Computed values

cubic Ir in Fm-3m, adsorbed N* on the (111) facet, unreconstructed (332) vicinal face with 12.5 Å terraces, close-packed B ledges (triangular microfacets) decorated with one nitrogen atom per 8.1 Å, each attached to 2 Ir of the ledge's top edge by r2SCAN+rVV10 on rescaled PBEsol geometries (remark: not checked against measurements) → ΔE vs. lowest-energy terrace site -0.43 eV
cubic Cu in Fm-3m, adsorbed I* on the (111) facet, I adsorbed at the close-packed B step (triangular microfacet) of unreconstructed stepped (332) with 11.7 Å wide terraces, coordinated to 2 edge, 2 terrace and 1 step-base Cu, one adsorbate every 7.6 Å along the step by RPBE on rescaled PBEsol geometries (remark: not checked against measurements) → ΔE vs. lowest-energy terrace site 0.05 eV